At the hybrid DFT (HSE06) level, a (101̄0)-oriented surface of NaAcPo₂ (R3̄m) (8.3 Å film) shows a theoretical minimum direct band gap of 1.690 eV. According to HSEsol, the (10-10) surface of CdZn2S2Se (P63mc) (6.8 Å film) has a theoretical minimum direct band gap of 2.736 eV. According to TM, a (110)-oriented slab of K₂Li₂SnTe₄ (about 9 Å thick (on the ordered crystal's own axes)) has a theoretical minimum direct band gap of 1.641 eV. According to hybrid DFT (HSE06), a (1 0 0)-oriented surface of AgCd₂GaS₄ (I4̄2m) (14.4 Å film) has a theoretical minimum direct band gap of 2.197 eV. Experimentally, bulk AgCd2GaS4 (orthorhombic, Pmn21) has an optical gap of 2.15 eV (300 K). At the HSEsol+SOC level, a (112̄0)-oriented surface of CdHg₂Zn₂S₅ (R3m) (6.0 Å film) shows a theoretical minimum direct band gap of 2.429 eV. According to HSE12s, a (0 1 0)-oriented surface of MgCd₄Se₅ (Cm) (8.6 Å film) has a theoretical minimum direct band gap of 2.538 eV. At the HISS+SOC level, a (112̄0)-oriented surface of In₄AlN₃P₂ (R3m) (5.5 Å film) shows a theoretical minimum direct band gap of 1.874 eV. According to hybrid DFT (HSE06), a (0 1 0)-oriented surface of CaAuBiSe₃ (P2₁/m) (8.1 Å film) has a theoretical minimum direct band gap of 1.831 eV.